First-principles data

Calculations on In7Sb in Fm-3m with r²SCAN yield a bare intraband plasma frequency ħω_p of 6.85 eV, a position of the lowest plasmon resonance of 11.45 eV, a −ε′/ε″ (633 nm) of 1.6, an α_s (opaque sample) of 14 %, a luminous transmittance of a 10 nm thick film of 13 % and a ⟨ε_2^inter⟩ (800–2500 nm) of 94.